DFT results

According to r²SCAN+rVV10, B₂SeS₂ (C2, no. 5) has a formation energy of -0.36 eV per atom. At the r²SCAN level, Mg₅O₃ (Immm, no. 71) shows a net magnetic moment of 0.00 μB per atom. According to r²SCAN, ordered Mg₀.₅Zn₀.₅Mn (Fm3̄m, no. 225) has a magnetisation with spins free to turn of 0.74 T and a lead of the lowest order, collinear or not, over parallel spins of 91 meV per magnetic atom. At the r²SCAN level, Sr₄TiV₃O₁₂ (Im3̄m, no. 229) shows a formation energy of -3.14 eV per atom. According to r²SCAN+rVV10, LaGa₂P₃ (Amm2, no. 38) (spin polarisation off) has a formation energy of -0.84 eV per atom. According to HSE, BaLaNbVO₆ (R3̄, no. 148) has a formation energy of -3.08 eV per atom. According to r²SCAN, ScTi₄Al₁₅ (I4/m, no. 87) has a calculated band gap of 0.00 eV. According to r²SCAN, Cu₉Ge (P4/mmm, no. 123) has a density of 8.66 g/cm³, an energy above competing phases of 93 meV/atom, a cohesive energy of 3.80 eV/atom and a states at Fermi level of 0.29 per eV per atom. According to r²SCAN+rVV10, LaMg₂MnGaP₄ (Cm, no. 8) has a volume of 20.9 Å³ per atom. According to r²SCAN+U, MnCrSiO₄ (P2₁/c, no. 14) has a formation energy of -2.43 eV per atom. At the r²SCAN+rVV10 level, NbMn₂ (Fd3̄m, no. 227) shows a bulk modulus of 100 GPa. At the HSE level, Ag4TaSb3O12 (R3m) shows a calculated least direct gap of 2.37 eV. At the r²SCAN+DMFT at 600 K with a fixed double counting level, Mn₂C (Pnnm, no. 58) shows a magnetic ions' share of the states at the poorer edge of the gap by DMFT, taken as 0 if there is no gap or a wide band sets it of 0.00 %. At the r²SCAN level, Sr₆Ge (P4/nmm, no. 129) shows a formation energy of -0.24 eV per atom. At the r²SCAN level, the (1 1 0) surface of Fe₁₁Co₂Pd₃ (Pm3̄m, no. 221) shows a surface energy of 2.15 J/m². At the r²SCAN level, TeO2F2 (I41md) shows a bulk modulus of 81 GPa. At the r²SCAN level, LaMg₂ScO₅ (P2₁/c, no. 14) shows a volume of 11.7 Å³ per atom. According to r²SCAN, RaBiO3 (I4/m) has a density of 9.38 g/cm³, an energy above competing phases of -29 meV/atom and a cohesive energy of 4.39 eV/atom. According to r²SCAN+rVV10, Sn₂GeO₆ (P3̄1m, no. 162) has a density of 6.99 g/cm³, an energy above competing phases of 223 meV/atom and a cohesive energy of 4.83 eV/atom. At the r²SCAN+rVV10 level, HfFeAs₂ (P4/nmm, no. 129) shows a formation energy of -0.60 eV per atom. According to r²SCAN, ScNiAl2 (Cmcm) has a formation energy of -0.69 eV per atom. According to r²SCAN+U, CuZnO₂ (Pnnm, no. 58) has a formation energy of -1.18 eV per atom. According to r²SCAN+rVV10, the (11-22) surface of CoBr2 (P-3m1) has a surface energy of 0.36 J/m². According to r²SCAN, BaNi2N2 (I4/mcm) has a bulk modulus of 97 GPa.